- (100)-oriented SnBi surface [I-4m2, tetragonal], 9.3 Å thick film: r2SCAN electronic density of states near the Fermi level (within about 0.2 eV) 0.457 states/eV per atom